Computed values

## gaseous Si(OH)(OtBu), name: (tert-butoxo)(hydroxo)silicon
ωB97X-D3(BJ) results
stockholder (Hirshfeld) charge on Si: 0.26 e
Hirshfeld charge on the OH ligand: -0.15 e
OtBu Hirshfeld charge: -0.12 e

## a-In–Ga–Zn–O with cation ratio In:Ga:Zn = 4:2:3, In atom (bonded to 6 O; 3.81 Å from the defect) at an O vacancy holding one H (charge +1; as H on metal; the missing O was bonded to 2 In and 2 Ga; nearest metals Ga at 1.8 Å, Ga at 2.1 Å, In at 2.5 Å, In at 2.5 Å and Zn at 3.2 Å)
HSE06 on r2SCAN geometries results
remark: such values missed their lab check, which had only other elements; a learned potential made the glass
¹¹⁵In quadrupolar coupling constant C_Q: 184 MHz

## (0001)-oriented β-Si₃N₄ functionalized with OH (6.0 nm⁻²) and NH (6.0 nm⁻²), ordered monolayer of the silanetriol C12H12O3Si (O-H* + R-Si(OH)3 → O-Si(OH)2R* + H2O, R = biphenyl-4-yl), 4 molecules per nm², 2 per cell
optB88-vdW on rev-vdW-DF2 geometries results
remark: not checked against measurements; the silanes aren't cross-linked
average reaction energy per adsorbate (uncoated surface and gas as reference, negative = favourable): -1.28 eV

## bare Ru(0001) versus amorphous HfO2 with 6.7 OH per nm², initial uptake of bis(ethylcyclopentadienyl)ruthenium after the inhibitor acetylacetone (enol) (100 Pa; a full layer wherever it stays), precursor at 10 Pa
transition-state theory on rev-vdW-DF2//r2SCAN+rVV10 (no better than guessing on published processes) results
remark: this method missed its lab check on sticking probabilities; first steps on ideal surfaces, not a film's selectivity; one patch of a glass that a learned potential made; this approach missed its lab check on selectivity; uptake on HfO2 is rough; uptake on Ru(0001) is rough
log10 of the uptake rate ratio of Ru(0001) to HfO₂ at 150 °C: 42.3
log10 of the uptake rate ratio of Ru(0001) to HfO₂ at 250 °C: 34.3

## alpha-quartz SiO2 (P3221), S on O's site next to a vacancy of O, charge 0
r2SCAN results
net atomic charge from Bader analysis for one Si atom 1.3 Å from the center of the defect: 2.31 e
net atomic charge from Bader analysis for one Si atom 2.5 Å from the center of the defect: 2.46 e
net atomic charge from Bader analysis for one O atom 2.5 Å from the center of the defect: -1.62 e
net atomic charge from Bader analysis for one O atom 2.6 Å from the center of the defect: -1.62 e
average Bader charge of 2 O atoms 3.1 Å from the defect center: -1.62 e
net atomic charge from Bader analysis for one Si atom 3.2 Å from the center of the defect: 3.11 e

## SiH₃CH₃ on the silicon-terminated PtSi(011) surface, Miller index referred to axes b < a < c
r2SCAN+rVV10//rev-vdW-DF2 results
remark: the same calculation in rev-vdW-DF2 missed its lab check
chemisorption or physisorption energy (negative if bound): -0.33 eV
formation energy relative to CH₄(g), SiH₄(g) and H₂(g): -0.07 eV

## Sr2Au6Zn3 (R-3c), r2SCAN structure
HSE06 + Boltzmann transport with a constant mean free path results
remark: the same calculation in r2SCAN missed its lab check; the mean Hall coefficient's sign depends on the scattering that is assumed
Hall carrier density at 295 K from the absolute value of the average Hall coefficient: 9.08 ×10²² cm⁻³
Hall mobility per nm of mean free path at 295 K: 0.397 cm²/(V s)

## an O vacancy near the interface of amorphous Al2O3 on amorphous InGaZn4O7, 5.0 Å into the amorphous InGaZn4O7 from interface 2, at a site bonded to 1 Ga + 3 In + 1 Zn
HISS results
remark: one site in one model; not converged with the cell's size; a lower structure may be missing; the same calculation in HSE06 missed its lab check
effective correlation energy U (negative for negative-U behavior), charge state +1: -0.37 eV